DFT results

HgSiCl<sub>6</sub> (R-3) was studied in r2SCAN-L, where its electron effective mass equals 0.50 electron masses.
Within HSE12, OsP<sub>4</sub> (C222<sub>1</sub>) is found to have an electron effective mass of 0.33 electron masses.
C<sub>4</sub>Te<sub>6</sub> (P2<sub>1</sub>/c) was studied in r2SCAN+D3(BJ), where its electron effective mass equals 0.58 electron masses.
BaCu<sub>3</sub>InS<sub>4</sub> (Ama2) was studied in GGA-PBEsol, where its electron effective mass equals 0.19 electron masses.
Cs<sub>2</sub>Hg<sub>2</sub>Br<sub>2</sub>I<sub>3</sub>Cl (Pm) (+1.6% uniaxial strain along [001], other dimensions held) was studied in GGA-PBEsol, where its electron effective mass equals 0.54 electron masses.
SrCaCu<sub>4</sub>O<sub>4</sub> (I-4m2) (+2.25% shear strain between [100] and [001]) was studied in r²SCAN (remark: doubtful: the cells may differ in a second way, such as a distortion that only some of them made, so their differences needn't come from the stated change), where its electron effective mass equals 0.34 electron masses.
Mg<sub>2</sub>Zn<sub>3</sub>S<sub>2</sub>Te<sub>3</sub> (R3m) (-1% uniaxial strain along [1-100]) was studied in r²SCAN, where its electron effective mass equals 0.23 electron masses.
Within DFT-LDA, C<sub>4</sub>H<sub>10</sub>N<sub>2</sub>S<sub>4</sub> (P2<sub>1</sub>/c) (+4.5% shear strain between [010] and [001]) is found to have an electron effective mass of 1.32 electron masses.
Within rVV10, C<sub>26</sub>H<sub>8</sub>Br<sub>2</sub>F<sub>14</sub>N<sub>2</sub>O<sub>4</sub> (P-1) (at 2 GPa) (remark: doubtful: two programs disagree under rVV10) is found to have an electron effective mass of 2.12 electron masses.
Ca<sub>6</sub>HfS<sub>8</sub> (Fm-3m) was studied in SCAN, where its electron effective mass equals 0.58 electron masses.
Si<sub>2</sub>H<sub>2</sub>Cl<sub>4</sub> (P2<sub>1</sub>/c) was studied in HSE06+D3(BJ), where its electron effective mass equals 1.66 electron masses.
Sr<sub>2</sub>TeSe<sub>2</sub> (I4/mmm) (at 3 GPa) was studied in GGA-PBEsol, where its electron effective mass equals 0.30 electron masses.
Within GGA-PBEsol, Ga8P7Sb (I-42m) (+1.6% biaxial strain in the (001) plane) is found to have an electron effective mass of 0.14 electron masses.
Within SCAN, Sc<sub>3</sub>GaAl<sub>2</sub>N<sub>6</sub> (Cm) (+1.6% uniaxial strain along [001]) is found to have an electron effective mass of 0.81 electron masses.
Mg<sub>5</sub>HgSTe<sub>5</sub> (Pmm2) was studied in GGA-PBEsol, where its electron effective mass equals 0.15 electron masses.
Mg<sub>2</sub>SeTe (Cm) (Cm order) was studied in r²SCAN, where its electron effective mass equals 0.23 electron masses.
K3Li2Nb5O15 (P4/mbm) (+1.5% biaxial strain in the (110) plane) was studied in r²SCAN, where its electron effective mass equals 0.54 electron masses.
Within r²SCAN, Sr<sub>2</sub>Ta<sub>2</sub>O<sub>7</sub> (Cmc2<sub>1</sub>) is found to have an electron effective mass of 0.74 electron masses.
Within OFR2, La2Sb2O4I3Br (I4mm) is found to have an electron effective mass of 0.27 electron masses.
Sr<sub>2</sub>LuBiO<sub>6</sub> (C2/m) was studied in GGA-PBEsol (remark: doubtful), where its electron effective mass equals 0.47 electron masses.
N<sub>2</sub>O (Pnma) (at 6 GPa) was studied in r2SCAN+D3(BJ) (remark: doubtful), where its electron effective mass equals 1.96 electron masses.
Within MN15-L, ScHSSe (Cmc21) (+3% biaxial strain in the (010) plane) is found to have an electron effective mass of 0.94 electron masses.
Within GAM, PInO<sub>3</sub> (Pnma) (remark: doubtful) is found to have an electron effective mass of 2.49 electron masses.
Mg<sub>2</sub>La<sub>3</sub>LuO<sub>8</sub> (Amm2) was studied in GGA-PBEsol, where its electron effective mass equals 0.54 electron masses.
WMo3S6Se2 (Imm2) (+1.8% shear strain between [001] and [100]) was studied in rev-vdW-DF2 (remark: doubtful), where its electron effective mass equals 0.67 electron masses.
LiSbF<sub>6</sub> (Fm-3m) was studied in GGA-PBEsol, where its electron effective mass equals 1.02 electron masses.
TlAu2PO4 (I-42m) was studied in MVS, where its electron effective mass equals 0.45 electron masses.
Within GGA-PBEsol, PbCd<sub>4</sub>Te<sub>5</sub> (R3m) is found to have an electron effective mass of 0.14 electron masses.
Within HSE, AgInSiSe<sub>4</sub> (I-4) is found to have an electron effective mass of 0.20 electron masses.
Within r²SCAN, PbMn<sub>2</sub>Cl<sub>6</sub> (P-31m) (-2% uniaxial strain along [0001]) (remark: doubtful) is found to have an electron effective mass of 1.32 electron masses.
CaBiSe<sub>2</sub>Br (C2/m) (+0.75% biaxial strain in the (001) plane) was studied in N12, where its electron effective mass equals 0.29 electron masses.
CdClI (P2<sub>1</sub>/m) (+1.2% uniaxial strain along [001]) was studied in TASK, where its electron effective mass equals 0.88 electron masses.